Calculated properties

Task: estimate the HSE06 ΔSCF on r²SCAN+rVV10 geometries result for a surface O atom (bonded to H and Si, and to Al of the adsorbate; 0.1 Å above the adsorbate-free surface's top heavy atom) beside intact adsorbed Al(NMe2)3 on α-cristobalite SiO2 (101) with silanol number α_OH = 4.9 nm⁻² (single silanols) (0.61 nm⁻² coverage) (remark: its lab check passed, but had no case like this; at best metastable, as a reacted form is lower).
Answer: BE(O 1s) relative to E_vac of the surface prior to adsorption (single-line experimental calibration) 539.97 eV and ΔBE(O 1s) vs. the substrate peak 2.02 eV

Q: What does HSE06 ΔSCF on r²SCAN+rVV10 geometries give for a surface O atom (bonded to 3 Hf, and to Hf of the adsorbate; 1.2 Å below the adsorbate-free surface's top heavy atom) beside reacted HfCl4 (split into Cl3Hf (on Hf and O) and Cl (on Hf)) on hydroxylated monoclinic HfO2(-111) surface (2.3 terminal OH/nm², 2.3 bridging OH/nm²) (0.76 nm⁻² coverage) (remark: its lab check passed, but had no case like this; other products may be lower)?
A: The BE(O 1s) relative to E_vac of the surface prior to adsorption (single-line experimental calibration) is 535.05 eV and the ΔBE(O 1s) vs. the substrate peak is -0.15 eV.